Calculated properties

Zr2Sn (space group #62), neutral Zr vacancy (site 1 of 2), Zr-rich environment, 24 atoms per supercell by DFT (PBEsol) -> defect formation energy 2.4 eV
CuTi4InSe8 (space group #119) by hybrid DFT (HSE06) -> largest spin moment on one atom 0.867 μB
(100)-oriented Ca2CuO3 surface (space group #71), 4.8 Å thick film by SevenNet-0 (machine-learned potential) -> surface energy 1.5 J/m²
CaRhFeAs2 (space group #22) by PBEsol+DMFT -> largest lasting moment of a d shell in the paramagnet 0.742 μB, largest instantaneous moment of a d shell 1.892 μB, mass enhancement of the quasiparticles 1.601
(001)-oriented In2GaAlSe6 surface (space group #15), 10.5 Å thick film by HISS -> electron affinity 4.2 eV
(001)-oriented Sc4FeBi surface (space group #15), 10.3 Å thick film by r2SCAN+SOC -> work function 3.2 eV
(11-20)-oriented CoCu2 surface (space group #187), 7.4 Å thick film by hybrid DFT (HSE06) -> calculated band gap 0.0 eV
(001)-oriented Cs4RuO4 surface (space group #87), 5.9 Å thick film by hybrid DFT (HSE06) (remark: not the ground state) -> mean distance to the nearest neighbour 2.235 Å, distance between the film's outermost nuclei 3.358 Å, shortest distance between two atoms 1.880 Å
LaPdSn (space group P-62m), (10-10) surface, 13.1 Å film by r2SCAN+SOC -> density of states within about 0.2 eV of the Fermi level 0.492 states/eV per atom
W2Se3Te (space group P2/m), sheet, 2 layers by rVV10 -> electron affinity 3.6 eV
ZrPd14In (space group #123), neutral Pd vacancy (site 1 of 5), 32-atom supercell, elemental reference states by PET-MAD-S 1.6 (machine-learned potential) -> defect formation energy 1.4 eV
(010)-oriented Ti3C surface (space group #71), 12.5 Å thick film by PET-OMat-S (machine-learned potential) -> surface energy 1.7 J/m²
(0001)-oriented Rh2Cu2Zn3 surface (space group #166), 6.0 Å thick film by MS-PBEl (remark: doubtful: it includes the strain energy of another functional's geometry) -> surface energy 1.5 J/m²
HfZr5C4 (space group #12) by MACE-MPA-0 (machine-learned potential) -> volume 15 Å³ per atom
PbO2 (space group #62), Ta substituting for Pb, sublattice concentration 1/8 by vdW-DF-cx (remark: doubtful: it includes the strain energy of another functional's geometry) -> substitution energy -7.7 eV
Sc2IrCu (space group P4/mmm) by HSEsol -> density of states within about 0.4 eV of the Fermi level 0.461 states/eV per atom